amorphous InGaZnO4 with a low mass density of 5.24 g cm⁻³, O atom (neighbours Ga at 1.89 Å (which has 4 O), In at 2.03 Å (4 O), Zn at 2.09 Å (4 O); 2.01 Å from the defect) at an O vacancy (charge 0; the missing O was bonded to 1 In, 2 Ga and 1 Zn; nearest metals Zn at 1.7 Å, Ga at 1.8 Å, Ga at 1.9 Å, In at 2.5 Å and Zn at 3.7 Å), broadening = 1 eV, energy calibrated to expt. ZnO peak / LAK with a full core hole on r2SCAN geometries (remark: not checked against measurements; a learned potential made the glass) / O K-edge absorption cross section at the 1st of 3 peaks: 0.75 Mb / O K-edge XAS intensity at the top of peak 2 of 3 (as a cross section): 0.78 Mb / photoabsorption cross-section σ at the 3rd of 3 O K-edge peaks: 0.60 Mb
1,3-dimethylimidazol-2-ylidene adsorbed on Si0.5Ge0.5(100)-(2×1), with one H on each dimer atom, molecular adsorption, coverage 0.82 nm⁻² / ωB97M-V//r2SCAN+rVV10 (remark: not checked against measurements; one random arrangement of the alloy; at best metastable, as a reacted form is lower in r2SCAN+rVV10; a bond of the surface opens) / binding energy to the surface (negative if bound): -0.77 eV
gas-phase ion-pair formation e⁻ + BF3(NCMe) → BF2(NCMe)⁺ + F⁻ + e⁻, NCMe: acetonitrile / PBE0-D3(BJ)//ωB97X-D3(BJ) (remark: not checked against measurements) / thermodynamic threshold (T = 0 K): 8.91 eV
gaseous MoCl2Br2⁻, quartet, anion of: dibromodichloromolybdenum / r2SCAN-D4//ωB97X-D3(BJ) (remark: the doublet is spin-contaminated, so the true gap may differ much) / change in electronic energy from quartet to doublet: 0.52 eV
amorphous Al2O3 surface with an OH density of 7.2 nm⁻², reaction MoCl5 → MoCl4* + Cl* at a full inhibitor layer of butyl(dimethylamino)dimethylsilane (bound by SiMe2(nBu)(NMe2) + H* → SiC6H15* + C2H7N; 2.7 per nm²), less one molecule per cell,, cell footprint 1.11 nm² / optB88-vdW//r2SCAN+rVV10 (remark: not checked against measurements; an unconfirmed saddle; one patch of a glass that a learned potential made; the reference layer relaxed to a lower form; the slab has a lower form) / E_TS relative to the separated reactants: -0.20 eV / activation energy from the adsorbed state: 1.08 eV / shift of the transition-state energy by the inhibitor, inhibited less uninhibited surface, each at its best site: 1.38 eV
amorphous SiO2 surface with an OH density of 4.1 nm⁻², reaction [C7H17NO2Si]H* + Ru(EtCp)2 → [C7H17NO2Si]Ru(EtCp)* + EtCpH (Ru(EtCp)2 = bis(ethylcyclopentadienyl)ruthenium) at a full inhibitor layer of (3-aminopropyl)triethoxysilane (bound by APTES + H* → SiC7H18NO2* + C2H6O; 1.4 per nm²), less one molecule per cell,, cell footprint 1.45 nm² / ωB97M-V//r2SCAN+rVV10 (remark: not checked against measurements; one patch of a glass that a learned potential made; other bonds change too; the slab has a lower form) / reaction energy before product desorption, relative to the separated reactants: 0.65 eV
amorphous Si3N4 surface with 4.3 NH2 nm⁻² and 4.3 NH nm⁻², reaction CH3O3S* + H* → MeSO3H at a full inhibitor layer of methanesulfonic acid (bound by MeSO3H + NH2* → CH3SO3* + NH3; 3.4 per nm²), cell footprint 1.16 nm² / transition-state theory on optB88-vdW//r2SCAN+rVV10 (remark: r2SCAN+rVV10 missed its lab check on layers' densities and losses; its edge-sharing tetrahedra may be unusually reactive; one patch of a glass that a learned potential made; the slab has a lower form) / Arrhenius desorption energy E_des of the gaseous product, T = 250 °C: 1.18 eV / lg(k_des/s⁻¹) for gaseous product desorption, T = 250 °C: 5.9
overlayer of SiH3 on Si-terminated MnP-type RhSi(011) (axes b < a < c), 1.58 nm² of surface per periodic cell / RPBE//rev-vdW-DF2 (remark: not checked against measurements) / ΔE_f per adsorbate at 2.5 nm^-2 vs. SiH4(g) and H2(g), mean: -0.56 eV / ΔE_f per adsorbate at 3.8 nm^-2 vs. SiH4(g) and H2(g), mean: -0.43 eV / ΔE_f per adsorbate at 5.1 nm^-2 vs. SiH4(g) and H2(g), mean: -0.33 eV / ΔE_f per adsorbate at 6.3 nm^-2 vs. SiH4(g) and H2(g), mean: -0.23 eV / ΔE_f per adsorbate at 7.6 nm^-2 vs. SiH4(g) and H2(g), mean: -0.08 eV / ΔE_f per adsorbate at 10.1 nm^-2 vs. SiH4(g) and H2(g), mean: 0.23 eV
gas-phase dissociative electron attachment e⁻ + CuCp(CNMe) → CuCp + CNMe⁻ (as loosely held pieces), CNMe: methyl isocyanide / ωB97M-V//ωB97X-D3(BJ) (remark: not checked against measurements; far from the other functionals) / thermodynamic threshold (T = 0 K): 2.24 eV
amorphous HfO2 surface with an OH density of 6.7 nm⁻², reaction O-H* + Ru(tmm)(CO)3 → O-Ru(CO)3(tmm·H)* (Ru(tmm)(CO)3 = tricarbonyl(trimethylenemethane)ruthenium) at a full inhibitor layer of butylphosphonic acid (bound by BuPO3H2 + OH* → PC4H10O3* + H2O; 3.3 per nm²), less one molecule per cell,, cell footprint 1.19 nm² / ωB97M-V//r2SCAN+rVV10 (remark: not checked against measurements; a product has no bond to the surface, and might desorb; one patch of a glass that a learned potential made) / reaction energy before product desorption, relative to the separated reactants: -0.58 eV
HfO2/SiO2 (IL)/Si(001), added F atom (bonded to 1 Si at 1.60 Å; 0.4 Å into the amorphous SiO2 from the Si/SiO2 interface at the channel's upper face) at a Si dangling bond (backed by two Si and one O) with added F (charge 0; 0.2 Å into the Si from the Si/SiO2 interface at the channel's upper face) in a stack / PBEsol ΔSCF on HSE06 geometries (remark: atoms' shifts narrowly missed their lab check; one small model of the interface) / Si-VBM-referenced F 1s binding energy E_b with single-line calibration to experiment: 685.57 eV
bare Ru(0001) surface, reaction HfCp(NMe2)3 → C11H22HfN3* + H* (by C-H scission; HfCp(NMe2)3 = (cyclopentadienyl)tris(dimethylamido)hafnium) at a full inhibitor layer of ethanol (bound by EtOH → C2H5O* + ½ H2; 5.7 per nm²), cell footprint 1.57 nm² / optB88-vdW//r2SCAN+rVV10 (remark: not checked against measurements; a product has no bond to the surface, and might desorb; the inhibitors move aside, over an unknown barrier) / reaction energy before product desorption, relative to the separated reactants: 0.71 eV